HSE06 predicts that FeLa2LiO6 [#148] has an atomic volume of 11.2 Å3/atom.
r2SCAN predicts that MgPd2Cd [I4/mmm] has a formation energy per atom of -0.59 eV/atom.
HSEsol gives Be7Se4S3 [#173] a theoretical E_gap of 4.08 eV.
GW (G0W0@r2SCAN) gives In2Ba3P4 [#15] (start: r²SCAN) a theoretical E_gap of 1.96 eV.
r2SCAN gives Sn3Mn2Ba2Sb2 [#99] a formation energy per atom of -0.58 eV/atom.
r2SCAN predicts that CsFe(OH)F3 [Pnma] has an atomic volume of 14.2 Å3/atom.
r2SCAN+rVV10 gives RuThCrO6 [#163] an atomic volume of 12.4 Å3/atom.
r2SCAN+rVV10 predicts that Mg5O9Te2 [#155] has a net spin moment of 0.00 Bohr magnetons per atom.